1. dangling bond of N3≡Ga• type near the GaN(0001)/HfO2 interface, 0.7 Å into the GaN from interface 1, the Ga face, (0001), of GaN against HfO2, total charge 0, reaction: Ga• + NH3 → Ga-NH2 + H: HSE06 (remark: one path at one site in one model; the released atom ends up bonded, not free; the path may cross electronic states; an end point may not be fully relaxed; may include a change elsewhere in the stack; more than one step, with one saddle converged; the products have a lower arrangement; the end differs between HSE06 and r2SCAN; not checked against measurements) reverse barrier 1.13 eV
2. wurtzite AlN [P63mc], Ge on Al's site next to Li on Al's site, charge 0, spin 1/2, about Cs symmetry, nucleus: Li with 4 N at 1.94 to 2.33 Å, part of the defect, 2.33 Å from the atom with the most spin: HSE06 A(⁷Li) principal value (smallest in magnitude) -1.23 MHz, A(⁷Li) principal value (middle in magnitude) -9.65 MHz, ⁷Li principal hyperfine coupling constant of largest magnitude -9.94 MHz
3. Mn substituting for Sc at the Σ3 (112)[1-10] symmetric tilt grain boundary in L12 Al3Sc, 0.61 solute atoms per nm²: LDA + Landauer transport (remark: the same calculation in r2SCAN missed its lab check on pure metals' clean boundaries; what a magnetic solute adds depends strongly on the functional; may not be converged) spin-up RA product 3.86 fΩ m², specific resistance for spin-down electrons 3.58 fΩ m²
4. diffusion of the interstitial B along the coincidence interface of tetragonal MoSi2(110) with Ti-terminated TiN(111), matched at 4:9 surface cells, rotated by 0.1°, TiN strained by 0.9% and 0.6%: r²SCAN (remark: this method missed its lab check; an idealized interface) activation energy for migration along [-111] 2.53 eV, activation energy for in-plane migration normal to [-111] 2.53 eV, migration barrier along the easiest direction, referenced to bulk 0.38 eV, migration barrier in the easiest direction minus the bulk's, plus the segregation energy -1.15 eV
5. monoclinic ZrO2 [P21/c, No. 14], defect pair of nitrogen at the oxygen position and nitrogen at the oxygen position, charge -1, spin 1/2, on the O site with 4 Zr at a mean 2.21 Å and the O site with 4 Zr at a mean 2.21 Å, about Ci symmetry, nucleus: O with 4 Zr at 2.15 to 2.30 Å, 2.79 Å from the atom with the most spin, mean of 2 alike: r²SCAN on HSE06 geometries (remark: this charge is never the stable one; the sign means little, as η is near 1) ¹⁷O quadrupole coupling constant 0.67 MHz
6. zinc-blende GaAs [F-43m], Sn on Ga's site next to a vacancy of As, net spin 0 μB at charge +2 and 1 μB at charge +1: HISS (remark: one charge is never the lowest (negative U); such values missed their lab check) photon energy of vertical emission on electron capture at charge +2, if radiative 0.30 eV, vertical optical ionization energy, electron to the conduction band, initial charge state +1 1.16 eV, photon energy of vertical emission on hole capture at charge +1, if radiative 0.56 eV, vertical photoionisation energy for hole release from charge state +2 1.42 eV
7. Si2N2O [Cmc21, No. 36], defect pair of fluorine at the oxygen position and phosphorus at the silicon position, charge -1, spin 1/2, about C1 symmetry, nucleus: Si with 1 O at 1.62 Å, 3 N at 1.71 to 1.74 Å and 1 P at 2.49 Å, 2.49 Å from the atom with the most spin: HSE06 (remark: this charge is never the stable one) local spin population from Voronoi analysis 0.088 electrons, p-projected spin magnetization within the atom's PAW sphere 0.015 electrons, Nd↑ − Nd↓ in the atom's PAW sphere 0.020 electrons
8. Co diffusion along the coincidence interface of Cu(111) with two sheets of graphene, matched at 12:13 surface cells, rotated by 16.1°, graphene strained by -1.5% and -1.5%: RPBE+D4 (remark: the same calculation in r2SCAN missed its lab check; an idealized interface) diffusion barrier of the Co_CuV_Cu pair along [-101] 0.96 eV, diffusion barrier of the Co_CuV_Cu pair along [1-21] 0.96 eV
9. C_3≡C• centre near the SiO2/diamond(111) interface, 0.9 Å into the diamond from interface 2: r²SCAN (remark: one site in one model; shallow levels aren't counted) stable charge with the Fermi level at the VBM of diamond 0.00 e, stable charge with the Fermi level at the CBM of diamond -1 e
10. tetragonal (P42/nmc) HfO2 co-doped with Al on 6.25% and Gd on 6.25% of the cation sites, with compensating vacancies on 3.12% of the O sites, stress-free, one quasi-random Hf28Al2Gd2O62 cell: r²SCAN+rVV10 (remark: the tetragonal cell is distorted, and is tetragonal only on average) mean Born effective charge on Al atoms 3.13 e, mean Born effective charge on Hf atoms 5.15 e, mean Born effective charge on Gd atoms 4.02 e, mean Born effective charge on O atoms -2.56 e
11. ZrHfO4 [Pc, No. 7], defect pair of fluorine at the oxygen position and tungsten at the hafnium position, polar orthorhombic phase, Hf and Zr in alternate (001) planes, charge 0, spin 3/2, on the O site with 2 Hf and 1 Zr at a mean 2.11 Å, about C1 symmetry, nucleus: Zr with 7 O at 2.04 to 2.25 Å, 3.35 Å from the atom with the most spin: DD-PBE0 on HSE06 geometries (remark: hardly checked against measurements for such a metal; the isotropic part is numerically unsure by about 3 MHz; the isotropic part lacks core polarization) ⁹¹Zr Fermi contact term A_iso -6.40 MHz
12. the reaction Ir(MeCp)(cod)* → Ir(cyclo[CCH2CH2CHCHCH2CH2CH])(MeCp)* + H* on Ir(111) precovered with 5.6 CO per nm², 1.61 nm² cell, cod: 1,5-cyclooctadiene: rev-vdW-DF2 dTS(C-H), breaking bond 1.70 Å, TS imaginary mode frequency with a frozen slab (absolute value) 838 1/cm, net QTAIM charge on the adsorbate in the transition state 0.37 e, E_ZPE(TS) − E_ZPE(IS) -0.23 eV
13. Si-I, defect pair of platinum at a substitutional site and sulfur at a substitutional site, charge -1, spin 1/2, about Cs symmetry, nucleus: Si with 4 Si at 2.36 to 2.37 Å, 5.96 Å from the atom with the most spin, mean of 2 alike: DD-PBE0 on HSE06 geometries (remark: this charge is never the stable one) local spin population from Voronoi analysis 0.032 electrons
14. Al3Ni2 [P-3m1, No. 164], helium interstitial migration, in the fastest direction, within the (001) plane: PBEsol + harmonic transition-state theory on rescaled r²SCAN geometries and vibrations (remark: not checked against measurements) log₁₀ D (D in m²/s) at 100 °C -37.1, log₁₀ D (D in m²/s) at 400 °C -22.8, log₁₀ D (D in m²/s) at 800 °C -16.2, apparent activation energy of the diffusion coefficient at 400 °C 2.38 eV, base-10 logarithm of the Arrhenius prefactor for diffusion in m²/s at 400 °C -5.0
15. phosphorus at the (0001)/(0001) ruthenium–titanium coincidence interface, most stable site, one solute atom per 1.01 nm², matched at 16:13 surface cells, rotated by 13.9°, Ti strained by 2.2% and 2.2%: r²SCAN (remark: an idealized interface, with no sites tried inside the Ti; a lower structure may exist) closest P-Ru separation at the solute atom 2.33 Å, closest P-Ti separation at the solute atom 2.35 Å, V_Voronoi of the P solute 12.6 Å3
16. β-Si3N4(0001) with 6.0 NH2 and 6.0 NH per nm², band of the symmetric N-H stretch of weakly hydrogen-bonded NH2 bonded to Hf and Si (one mode per cell) at the reacting site before the step N-Hf(NH2)(NEtMe)2* + NH3 → N-Hf(NH2)2(NEtMe)* + HNEtMe (earlier: Hf(NEtMe)4 binds at N-H and loses NEtMe as HNEtMe, then NH3 replaces the grafted group's NEtMe with NH2, releasing HNEtMe), 1.5 nm² cell: rev-vdW-DF2 (remark: not checked against measurements) infrared band strength per cell for out-of-plane polarisation 0.1 km/mol
17. bare monoclinic HfO2(001), O atom (in C5HF6O2; bonded to C, and to 2 Hf of the surface) of reacted hexafluoroacetylacetone (enol) (split into C5HF6O2 (on Hf and O) and H (on O)), coverage 0.95 per nm²: r²SCAN on r²SCAN+rVV10 geometries (remark: the surface is metastable, as it has a lower form; other products may be lower) Bader charge on O in the ground state -1.26 e, net Bader charge of the core-ionized oxygen atom, core-hole charge included -0.74 e, increase in the adsorbate's Bader electron population with the core hole (an overestimate of the charge transfer) 0.31
18. Hf0.5Zr0.5O2, tetragonal, S.G. P42/nmc, cation sites 6.25% Y and 3.12% W, stress-free, one quasi-random Zr15Hf14Y2WO64 cell: HSE06 (remark: the same calculation in r2SCAN+rVV10 missed its lab check) εr^S (static, mean) 46.6, lowest principal clamped static permittivity ε^S 21.4, intermediate principal component of the static permittivity tensor (clamped) 50.7, largest eigenvalue of the static dielectric tensor at fixed strain 67.7
19. rutile SnO2, chromium at the tin position, net spin 2 μB at charge +2 and 1 μB at charge +1: DD-r²SCAN + one-dimensional multiphonon theory with HSE06 coupling (remark: the spin is unsure; from an extrapolated curve; other routes probably dominate; such values missed their lab check badly, and real capture can be far faster) direct multiphonon electron capture cross-section at 300 K, charge state +2 2.2e-24 cm²
20. bare TiN(100), Cl atom (bonded to Ge, and to Ti of the surface; one of 4 alike) of intact adsorbed GeCl4, coverage 0.86 per nm²: r²SCAN ΔSCF on r²SCAN+rVV10 geometries (remark: its lab check passed, but had no case like this; partly dissociated, with a bond stretched by over 18%) Cl 2p3/2 core-level binding energy (CLBE, Fermi-level reference, aligned to one measured peak) 198.88 eV
21. monoclinic Ga2O3, defect pair of fluorine at the oxygen position and germanium at the gallium position, charge 0, on the O site with 3 Ga at 1.84 to 1.94 Å and the Ga site with 4 O at 1.84 to 1.87 Å: r²SCAN Bader atomic charge at a single Ga site (distance to defect centre: 1.9 Å) 1.82 e, Bader atomic charge at a single O site (distance to defect centre: 2.4 Å) -1.29 e, Bader atomic charge at a single O site (distance to defect centre: 2.5 Å) -1.31 e, Bader atomic charge at a single Ga site (distance to defect centre: 2.7 Å) 2.00 e, Bader atomic charge at a single O site (distance to defect centre: 2.7 Å) -1.30 e, Bader atomic charge at a single O site (distance to defect centre: 2.8 Å) -1.29 e
22. amorphous Ga-Zn-O with Ga:Zn = 1:1, O atom (neighbours Ga at 1.88 Å (which has 4 O), Zn at 1.97 Å (4 O), Ga at 2.00 Å (6 O)), defect-free, quenched sample 7, 1 eV broadening, energy scale calibrated to ZnO's measured peak: r²SCAN with a full core hole (remark: not checked against measurements; a learned potential made the glass) maximum cross-section σ_max of the 1st of 3 O K-edge absorption peaks 1.31 Mb, σ_peak (O K-edge, 2nd of 3 peaks) 0.70 Mb, O K-edge absorption cross section at the 3rd of 3 peaks 0.42 Mb
23. amorphous In-Ga oxide (In:Ga = 2:1), In atom (bonded to 6 O; 3.31 Å from the defect) at an O vacancy holding one H (charge +1; as H on metal; the missing O was bonded to 1 In and 2 Ga; nearest metals Ga at 1.8 Å, Ga at 2.0 Å, In at 2.6 Å, In at 3.3 Å and In at 3.3 Å): r²SCAN (remark: such values missed their lab check, which had only other elements; a learned potential made the glass) ¹¹⁵In quadrupolar coupling constant C_Q 118 MHz, asymmetry parameter η of the electric field gradient tensor 0.02
24. the reaction Ni(tmeda)* → Ni(CH3N(CH3)CH2CHN(CH3)CH3)* + H* on Ni/Si-terminated NiSi(010) (axes b < a < c), tmeda: tetramethylethylenediamine: harmonic transition-state theory on optB88-vdW//rev-vdW-DF2 (remark: the same calculation in rev-vdW-DF2 missed its lab check on barriers; the barrier may be too low, as DFT didn't follow the whole path; the barrier may be far too high, as the path may not begin at the reactant's lowest pose) lg(k_fwd/s⁻¹) at 200 °C 3.4, lg(k_fwd/s⁻¹) at 300 °C 5.6, lg(k_fwd/s⁻¹) at 400 °C 7.1, log10(k_rev/s⁻¹) at 300 °C, per site at unit coverages 0.7